First-principles data

PdAuZn (Cm, no. 8); DFT-HSE06; computed energy band gap: 0.00 eV
SrMgCuSi₂ (I4̄m2, no. 119); DFT-PBEsol; bulk modulus B0: 70 GPa
CaAl2Se3S (Ccc2); DFT (LDA); computed energy band gap: 2.85 eV
CAsO₃ (R3̄m, no. 166); rVV10; lowest zone-center optical phonon frequency (negative if imaginary): -240.2 1/cm
BaBi2O4 (C2/m), +2.4% biaxial strain in the (100) plane; RS-DDH; computed energy band gap: 4.23 eV
Cs₂MoOF₅ (I4mm, no. 107); PBEsol0; computed energy band gap: 4.02 eV
ordered Mg₀.₅Zn₀.₅O (P4/mmm, no. 123), -3% uniaxial strain along [110]; DFT-r2SCAN; mean atomic volume: 9.4 A^3/atom
Ti₃VC₂ (R3̄m, no. 166); N12; mean atomic volume: 12.1 A^3/atom